Calculated properties

According to HSE, a (010) slab of Tl2ZrSe3 (#11) (6.0 Å film) has an electron affinity of 3.57 eV.

At the HSE level, a (110) slab of MgPtCuIn (#216) (6.7 Å film) (remark: doubtful: it includes the strain energy of another functional's geometry) shows a surface energy of 1.05 J/m².

According to HSE, a (010) slab of La6PS5 (#12) (6.2 Å film) has a work function of 2.08 eV.

At the r2SCAN+rVV10 level, Co4NiCu2 (#160) shows a calculated band gap of 0.00 eV.